First-principles data

At the r2SCAN meta-GGA level, B2 CoFe in No. 221 (remark: doubtful) shows a Fermi-surface average of v_F of 5.540 10⁵ m/s.
At the r2SCAN meta-GGA level, orthorhombic NiLa2O4 in No. 69 (+2.25% shear deformation between [001] and [110]) shows a total magnetic moment per atom of 0.00 Bohr magnetons per atom.